Calculated properties

- OH⁻ attack on an Y(OH)2(H2O)-OY(OH)2(H2O) cluster representing Y2O3 with Y–O bond rupture in aqueous medium, 3 further explicit waters, etchant at 1 mol/L, hydrolysis: LC-ωPBE-D3(BJ)/SMD//B3LYP-D4 (remark: this method missed its lab check; the change with temperature is unreliable; the metal has fewer neighbors than in many solids, so may react far more easily than its film; the metal may hold too few waters; ωB97M-V's barriers on metals are below measured ones; forms with a further bridge, which can be much lower, were left out) log10 of the Eyring rate per bond in s⁻¹ (80 °C, 1 mol/L of etchant) 8.1
- reaction of HF with GeF3–SnH3 (model compound for GeSn) that cleaves the Ge–Sn linkage in aqueous solution, 3 further explicit waters, etchant at 1 mol/L, associative path: PBE0-D3(BJ)/SMD//B3LYP-D4 (remark: this method missed its lab check; the change with temperature is unreliable) log10 of the Eyring rate per bond in s⁻¹ (80 °C, 1 mol/L of etchant) -15.8
- Hf-N cleavage by aqueous OH⁻ etchant on surface-oxidized Hf nitride (surface cluster model Hf(OH)3-NH2), 3 further explicit waters, etchant at 1 mol/L, hydrolysis: LC-ωPBE-D3(BJ)/SMD//B3LYP-D4 (remark: this method missed its lab check; the change with temperature is unreliable; the metal has fewer neighbors than in many solids, so may react far more easily than its film; the metal may hold too few waters; ωB97M-V's barriers on metals are below measured ones) log10 of the Eyring rate per bond in s⁻¹ (80 °C, 1 mol/L of etchant) 5.4
- the aqueous cleavage of the Ge-Si bond of Ge(SiH3)(OH)2-SiH3 (a cluster model of SiGe) by F⁻, 4 further explicit waters, etchant at 1 mol/L, associative path: LC-ωPBE-D3(BJ)/SMD//B3LYP-D4 (remark: this method missed its lab check; the change with temperature is unreliable; ωB97M-V's barriers for Ge and SiGe are far above those from measured etch rates) log10 of the Eyring rate per bond in s⁻¹ (80 °C, 1 mol/L of etchant) -10.2